DFT results

- Ta2Si3N6 [R-3m, no. 166]: r²SCAN total magnetic moment per atom 0.00 μB/atom
- MgCdSiS4 [I-4]: r2SCAN+rVV10 incompressibility 39 GPa
- ThPtGe [F-43m, no. 216]: r²SCAN total magnetic moment per atom 0.00 μB/atom
- MgCdAlSi2N5 [I-42d, no. 122]: HSE06 total magnetic moment per atom 0.00 μB/atom